First-principles data

compound & space group & functional & mean atomic volume [Å^3/atom] \\
\hline
SrGaSi & No. 187 & r²SCAN & 23.9 \\
ordered Zr$_{0.75}$Ti$_{0.25}$V$_2$N & No. 107 & r²SCAN & 12.7 \\